1. ZnSiN2 (space group P3m1), (11-20) surface, 7.7 Å film: PBE valence band maximum below the vacuum level 5.19 eV